Simulation summary

With optB88-vdW, we obtain for Mn2Fe2N in Cmmm (-1.5% uniaxial strain along [001]) a DOS within ~0.2 eV of EF of 1.249 states/eV per atom, a spin polarization near the Fermi level of 19.41 % and a largest local spin magnetic moment μ_spin of 1.907 μB. Calculations on InAuO in Cmme, No. 67 with BLYP (remark: doubtful) yield a DOS within ~0.2 eV of EF of 0.055 states/eV per atom.